{"formula": "Se-site C in free-standing 1T-HfSe₂ single layer", "xc": "r2SCAN+rVV10 + spin-orbit coupling", "remark": "such values missed their lab check", "transition level above valence band (+2/+1) [eV]": -0.51, "transition level below conduction band (+2/+1) [eV]": 1.29, "transition level relative to the vacuum level (+2/+1) [eV]": -6.23}
{"formula": "InGaZnO₄", "sg": "P2/m", "case": "Co_Ga center, ordered-cation model, N↑ − N↓ equivalent to 3 μB at q = +1 and 4 μB at q = 0", "xc": "HSE06", "remark": "the spin is unsure", "transition level above valence band (+1/0) [eV]": 0.44, "transition level below conduction band (+1/0) [eV]": 2.58}
{"formula": "Si", "case": "S_Si center, total magnetic moment 1 μB for q = +1 and 0 μB for q = 0", "xc": "HSE06", "transition level above valence band (+1/0) [eV]": 0.90, "transition level below conduction band (+1/0) [eV]": 0.23, "measured": "Si (Fd-3m): defect level below the conduction band 0.31 eV (for S, donor), defect level below the conduction band 0.109 eV (for S, donor, neutral S, optical)"}
{"formula": "alpha-Al2O3", "sg": "R-3c", "case": "As on O's site", "xc": "G0W0 from r2SCAN + r2SCAN relaxation energies", "remark": "the host's gap may be too narrow; not converged with the cell's size; not checked against measurements", "transition level above valence band (+1/0) [eV]": 4.54, "transition level above valence band (0/-1) [eV]": 5.45}
{"formula": "HfO₂", "sg": "P4₂/nmc", "case": "B_Hf center", "xc": "DD-RSH-CAM", "remark": "this method missed its lab check", "transition level above valence band (+3/+2) [eV]": 2.03, "transition level below conduction band (+3/+2) [eV]": 5.29}
{"formula": "4H-SiC", "case": "Taᵢ center, total magnetic moment 0 μB for q = +1 and 1 μB for q = 0", "xc": "DD-r2SCAN", "transition level above valence band (+1/0) [eV]": 2.50, "transition level below conduction band (+1/0) [eV]": 1.00}
{"formula": "HfZrO₄", "sg": "Cmmm", "case": "B_O center, at the 4j Wyckoff position with 2 Hf and 1 Zr nearest neighbors at an average distance of 2.10 Å", "xc": "G0W0 from r2SCAN + r2SCAN relaxation energies", "remark": "an unsure finite-size correction; the host's gap may be too narrow; not converged with the cell's size; not checked against measurements", "transition level above valence band (+5/+3) [eV]": 3.18}
{"formula": "BN", "sg": "F-43m", "case": "Cu on B's site", "xc": "G0W0 from r2SCAN + r2SCAN relaxation energies", "remark": "less sure for a partly filled d or f shell; the host's gap may be too narrow; not converged with the cell's size; not checked against measurements", "transition level above valence band (-1/-2) [eV]": 4.28}
{"formula": "O at an interstitial site in amorphous Ga-Zn oxide (Ga:Zn = 2:1 at. ratio)", "case": "site geometry at q = 0: peroxide, O(1)–Ga 1.86, 1.92 Å, O(2)–Ga 2.04 Å, O(2)–Zn 2.11 Å", "xc": "HSE06", "remark": "a learned potential made the glass; not checked against measurements, and a related check on crystals missed; one site in one model", "transition level above valence band (0/-2) [eV]": 0.95}
{"formula": "ZrO2", "sg": "Pca21", "case": "Mn on Zr's site", "xc": "r2SCAN with HSE06 band edges", "remark": "a lower state may be missing; a charge may not be stable; less sure for a partly filled d or f shell; the carriers may be the host's own; the host's gap may be too narrow; this method missed its lab check", "transition level above valence band (+3/+1) [eV]": 0.15, "transition level below conduction band (+3/+1) [eV]": 5.35}
{"formula": "alpha-quartz SiO₂", "sg": "P3₂21", "case": "Ga_Si center", "xc": "HSE06", "remark": "a lower state may be missing; the host's gap may be too narrow; not checked against measurements", "transition level above valence band (+1/0) [eV]": 0.18, "transition level below conduction band (+1/0) [eV]": 7.63, "transition level above valence band (0/-1) [eV]": 1.40, "transition level below conduction band (0/-1) [eV]": 6.41}
{"formula": "β-Ga₂O₃", "sg": "C2/m", "case": "N_O-V_O pair, ground-state configuration in each charge state", "xc": "DD-r2SCAN", "remark": "its two charges lie on unlike sites or axes; not checked against measurements", "transition level above valence band (+1/-1) [eV]": 3.89, "pressure coefficient of the transition level's height above the valence band (+1/-1) [meV/GPa]": -19, "pressure coefficient of the transition level's depth below the conduction band (+1/-1) [meV/GPa]": 64}
{"formula": "Mo-site Co paired with a neighbouring S vacancy in free-standing ML 2H-MoS₂", "xc": "r2SCAN+rVV10", "remark": "such values missed their lab check", "transition level above valence band (+1/0) [eV]": 0.25, "transition level below conduction band (+1/0) [eV]": 1.51, "transition level relative to the vacuum level (+1/0) [eV]": -5.91, "transition level above valence band (0/-1) [eV]": 1.27, "transition level below conduction band (0/-1) [eV]": 0.50, "transition level relative to the vacuum level (0/-1) [eV]": -4.89}
{"formula": "an adatom of H on free-standing monolayer GaSe", "xc": "HSE06", "remark": "the same atoms are lower as another defect; one charge is never the lowest in HSE06 (negative U); such values missed their lab check", "transition level above valence band (+1/0) [eV]": 1.85, "transition level below conduction band (+1/0) [eV]": 1.00, "transition level relative to the vacuum level (+1/0) [eV]": -4.46, "transition level above valence band (0/-1) [eV]": 1.76, "transition level below conduction band (0/-1) [eV]": 1.09, "transition level relative to the vacuum level (0/-1) [eV]": -4.56}
{"formula": "substitutional Nb on the Mo site with an adjacent H adatom in freestanding single-layer 2H-MoTe₂", "xc": "dielectric-dependent range-separated hybrid r2SCAN", "remark": "the same atoms are lower as another defect; such values missed their lab check", "transition level above valence band (+1/0) [eV]": 0.10, "transition level below conduction band (+1/0) [eV]": 1.80, "transition level relative to the vacuum level (+1/0) [eV]": -5.30}
{"formula": "alpha-Si3N4", "sg": "P31c", "case": "Ir on Si's site, on the 6c site with 4 N neighbours at a mean 1.74 Å", "xc": "DD-RSH-CAM", "remark": "spin-orbit coupling matters here, and is left out; less sure for a partly filled d or f shell; an unsure finite-size correction", "transition level above valence band (-4/-5) [eV]": 6.24, "transition level below conduction band (-4/-5) [eV]": 1.01}
{"formula": "GaN", "case": "V_Ga-V_N pair, ground-state configuration in each charge state", "xc": "HSE06", "remark": "its two charges lie on unlike sites or axes; not checked against measurements", "transition level above valence band (-1/-2) [eV]": 1.83, "pressure coefficient of the transition level's height above the valence band (-1/-2) [meV/GPa]": -1, "pressure coefficient of the transition level's depth below the conduction band (-1/-2) [meV/GPa]": 39}
{"formula": "La dissolved interstitially in amorphous silicon nitride SiN:H with 20% H", "case": "lowest-energy site per supercell, averaged over supercells", "xc": "HSE06 on r2SCAN geometries", "remark": "not checked against measurements; the glass is a bond-switching model; charge or spin leaves the guest in some cells; the guest binds to a flaw of the glass in some cells", "transition level above valence band (+1/0) [eV]": 3.81}
{"formula": "strontium interstitial in amorphous Si₃N₄", "case": "lowest-energy site per supercell, averaged over supercells", "xc": "DD-PBE0 on r2SCAN geometries", "remark": "not checked against measurements; a learned potential made the glass; the guest binds to a flaw of the glass in some cells; a charge between them is left out, as it didn't stay on the guest", "transition level above valence band (+2/0) [eV]": 2.36}
{"formula": "Te adatom defect in free-standing monolayer WS₂ (2H phase)", "xc": "dielectric-dependent range-separated hybrid r2SCAN", "remark": "such values missed their lab check", "transition level above valence band (+1/0) [eV]": 0.17, "transition level below conduction band (+1/0) [eV]": 2.76, "transition level relative to the vacuum level (+1/0) [eV]": -6.26}